{"compound": "Rh (rhodium)", "space_group": "Fm-3m", "system": "[001]-oriented step edge on the (110) face, unreconstructed, one layer high, from the vicinal (320) surface with terraces 6.7 Å wide, for the Rh atom with 7 neighbours within 3.20 Å", "method": "DFT (PBEsol)", "outward displacement from the bulk position normal to the vicinal surface [Å]": -0.12, "average bond length change relative to bulk [%]": -2.2, "ε_d − E_F (occupied states only) [eV]": -2.41}
{"compound": "CuPd", "space_group": "Pm-3m", "system": "(100) surface, 17.9 Å slab, relaxed in the 1×1 cell, cut between atomic planes 1.49 Å apart, with Cu outermost on one side and Pd on the other, on the side cut with Pd outermost, for the outermost Pd atom", "method": "r2SCAN meta-GGA", "out-of-plane displacement Δz from the bulk site (positive outward) [Å]": -0.05, "in-plane displacement from the bulk position [Å]": 0.00, "Bader charge [e]": -0.17, "shortest Pd-Cu interatomic distance [Å]": 2.562}
{"compound": "LiTaO3 (lithium tantalate)", "space_group": "R3c", "system": "(10-11) face, LiNbO3-type structure, 16.9 Å slab, relaxed in the 1×1 cell, a corrugated cut whose sides interlock by 0.60 Å, with O outermost on both sides, on one of the slab's two faces, for the Ta atom 1.58 Å below the outermost atom", "method": "r2SCAN meta-GGA", "remark": "may depend on the slab's thickness; the slab may have begun to change phase, so it may depend on the thickness", "out-of-plane displacement Δz from the bulk site (positive outward) [Å]": -0.47, "in-plane displacement from the bulk position [Å]": 0.32, "Bader charge [e]": 2.75, "shortest Ta-O interatomic distance [Å]": 1.792}
{"compound": "RuAl (ruthenium aluminide)", "space_group": "Pm-3m", "system": "(311) face, 16.2 Å slab, relaxed in the 1×1 cell, cut between atomic planes 0.45 Å apart, with Ru outermost on one side and Al on the other, on the side cut with Ru outermost, for the Al atom 0.32 Å below the outermost atom", "method": "r2SCAN meta-GGA", "remark": "r2SCAN probably overstates the clean faces' magnetism", "out-of-plane displacement Δz from the bulk site (positive outward) [Å]": -0.13, "in-plane displacement from the bulk position [Å]": 0.16, "Bader charge [e]": 1.48, "shortest Al-Ru interatomic distance [Å]": 2.442, "on-site magnetic moment m [μB]": 0.00}
{"compound": "TiSi", "space_group": "Pnma", "system": "(101) surface, FeB-type structure, axes b < c < a, 15.8 Å slab, relaxed in the 1×1 cell, cut between atomic planes 0.38 Å apart, with Ti outermost on both sides, for the Ti atom 1.02 Å below the outermost atom", "method": "r2SCAN meta-GGA", "remark": "r2SCAN probably overstates the clean faces' magnetism", "out-of-plane displacement Δz from the bulk site (positive outward) [Å]": -0.86, "in-plane displacement from the bulk position [Å]": 1.73, "Bader charge [e]": 1.08, "shortest Ti-Si interatomic distance [Å]": 2.593}
{"compound": "SiC (silicon carbide)", "space_group": "P63mc", "system": "(10-14) face, 4H polytype, 16.5 Å slab, relaxed in the 1×1 cell, cut between atomic planes 0.16 Å apart, with Si outermost on one side and C on the other, on the side cut with C outermost, for the C atom 0.18 Å below the outermost atom", "method": "r2SCAN meta-GGA", "remark": "may depend on the slab's thickness", "out-of-plane displacement Δz from the bulk site (positive outward) [Å]": -0.01, "in-plane displacement from the bulk position [Å]": 0.11, "Bader charge [e]": -2.63, "shortest C-Si interatomic distance [Å]": 1.767, "on-site magnetic moment m [μB]": 0.00}
{"compound": "HfO2", "space_group": "Pca21", "system": "(100) surface, polar orthorhombic structure, axes b < c < a, 15.7 Å slab, relaxed in the 1×1 cell, cut between atomic planes 0.17 Å apart, with O outermost on both sides, for the O atom 1.80 Å below the outermost atom", "method": "r2SCAN meta-GGA", "remark": "may depend on the slab's thickness; not fully relaxed", "out-of-plane displacement Δz from the bulk site (positive outward) [Å]": -0.03, "in-plane displacement from the bulk position [Å]": 0.26, "Bader charge [e]": -1.30, "shortest O-Hf interatomic distance [Å]": 1.968}
{"compound": "Cu3Pd(111) surface", "space_group": "Pm-3m", "system": "L12 structure, 17.0 Å slab, relaxed in the 1×1 cell, cut between atomic planes 2.12 Å apart, with Cu and Pd outermost on both sides, for the outermost Pd atom", "method": "r2SCAN meta-GGA", "out-of-plane displacement Δz from the bulk site (positive outward) [Å]": 0.03, "in-plane displacement from the bulk position [Å]": 0.00, "Bader charge [e]": -0.36, "shortest Pd-Cu interatomic distance [Å]": 2.599}
{"compound": "Ni", "space_group": "Fm-3m", "system": "kink in the A step (close-packed, with a square microfacet) on the (111) surface, unreconstructed, from the vicinal (659) surface with kinks 8.6 Å apart and terraces 8.1 Å wide, mean over the Ni atoms with 10 neighbours within 2.94 Å", "method": "DFT (PBEsol)", "outward displacement from the bulk position normal to the vicinal surface [Å]": 0.05, "average bond length change relative to bulk [%]": 0.0, "ε_d − E_F (occupied states only) [eV]": -1.88, "on-site magnetic moment m [μB]": 0.66}
{"compound": "TiSi2", "space_group": "Cmcm", "system": "(110) surface, C49 structure, axes a < c < b, 17.1 Å slab, relaxed in the 1×1 cell, cut between atomic planes 0.70 Å apart, with Ti outermost on both sides, for the Si atom 0.73 Å below the outermost atom", "method": "r2SCAN meta-GGA", "remark": "r2SCAN probably overstates the clean faces' magnetism", "out-of-plane displacement Δz from the bulk site (positive outward) [Å]": 0.20, "in-plane displacement from the bulk position [Å]": 0.06, "Bader charge [e]": -0.41, "minimum Si-Si distance [Å]": 2.366}
{"compound": "Mo (molybdenum)", "space_group": "Im-3m", "system": "kink in the [-111]-oriented step on the (211) surface, unreconstructed, from the vicinal (15 7 10) surface with kinks 8.1 Å apart and terraces 11.6 Å wide, mean over the Mo atoms with 8 neighbours within 3.25 Å", "method": "DFT (PBEsol)", "outward displacement from the bulk position normal to the vicinal surface [Å]": -0.19, "average bond length change relative to bulk [%]": -2.9, "ε_d − E_F (occupied states only) [eV]": -2.20}
{"compound": "NiSi (nickel monosilicide)", "space_group": "Pnma", "system": "(100) face, MnP-type structure, axes b < a < c, 15.3 Å slab, relaxed in the 1×1 cell, cut between atomic planes 0.73 Å apart, with Si outermost on both sides, for the Si atom 1.65 Å below the outermost atom", "method": "r2SCAN meta-GGA", "remark": "may depend on the slab's thickness", "out-of-plane displacement Δz from the bulk site (positive outward) [Å]": 0.09, "in-plane displacement from the bulk position [Å]": 0.01, "Bader charge [e]": 0.65, "shortest Si-Ni interatomic distance [Å]": 2.215}
{"compound": "WS2 (tungsten disulfide)", "space_group": "P63/mmc", "system": "(0001) face, 2H polytype, 25.0 Å slab, relaxed in the 1×1 cell, cut between atomic planes 3.12 Å apart, with S outermost on both sides, for the W atom 1.56 Å below the outermost atom", "method": "r²SCAN+rVV10", "out-of-plane displacement Δz from the bulk site (positive outward) [Å]": 0.00, "in-plane displacement from the bulk position [Å]": 0.00, "Bader charge [e]": 1.42, "shortest W-S interatomic distance [Å]": 2.406}
{"compound": "NiSi2 (nickel disilicide)", "system": "open [11-2] step on the (111) surface, fluorite structure, unreconstructed, terrace ending in a whole Si-Ni-Si layer, one layer high, from the vicinal (597) surface with terraces 13.3 Å wide, second lowest-energy edge termination in PBEsol at midway chemical potentials, whose least coordinated atom is Si with 5 neighbours, with 1 more Si atom per period than the crystal and its terraces would have, for the Si atom with 7 neighbours within 2.80 Å", "method": "DFT (PBEsol)", "outward displacement from the bulk position normal to the vicinal surface [Å]": 0.02, "average bond length change relative to bulk [%]": -0.6}
{"compound": "CaO (calcium oxide)", "space_group": "Fm-3m", "system": "(100) face, 16.8 Å slab, relaxed in the 1×1 cell, cut between atomic planes 2.40 Å apart, with Ca and O outermost on both sides, for the outermost Ca atom", "method": "r2SCAN meta-GGA", "out-of-plane displacement Δz from the bulk site (positive outward) [Å]": -0.03, "in-plane displacement from the bulk position [Å]": 0.00, "Bader charge [e]": 1.54, "shortest Ca-O interatomic distance [Å]": 2.357}
{"compound": "TaP (tantalum phosphide)", "space_group": "I41md", "system": "(001) face, NbAs-type structure, 17.1 Å slab, relaxed in the 1×1 cell, cut between atomic planes 1.90 Å apart, with Ta outermost on one side and P on the other, on the side cut with Ta outermost, for the Ta atom 0.92 Å below the outermost atom", "method": "r2SCAN meta-GGA", "remark": "r2SCAN probably overstates the clean faces' magnetism; the clean faces are a reconstruction, which may need heat to form", "out-of-plane displacement Δz from the bulk site (positive outward) [Å]": -1.12, "in-plane displacement from the bulk position [Å]": 1.66, "Bader charge [e]": 1.15, "shortest Ta-P interatomic distance [Å]": 2.524}